DFT results

DFT-r2SCAN predicts that MnVS3 in P-1 (wavelength: 633, thickness: 10) has a solar absorptance of a flat surface of 64 %, a daylight transmittance at a film thickness of 10 nm of 44 %, a photon-energy span of the hyperbolic band of 0.00 eV, a variation of reflectance R with polarisation at 633 nm of 7 points, an average 400–700 nm optical absorption per particle volume for a small spherical nanoparticle in water of 11.0 μm² per μm³ and an average 700–1350 nm optical absorption per particle volume for a small spherical nanoparticle in water of 5.0 μm² per μm³.
DFT-r2SCAN gives Ga2CoY in Cmmm, No. 65 a solar absorptance of a flat surface of 42 %, a daylight transmittance at a film thickness of 10 nm of 34 %, a LSPR quality factor −ε′/ε″ (λ = 633 nm) of 0.36, a reflectance (633 nm) of 59 %, an average interband ε2 from 800 to 2500 nm of 47.5 and an average 700–1350 nm optical absorption per particle volume for a small spherical nanoparticle in water of 4.5 μm² per μm³.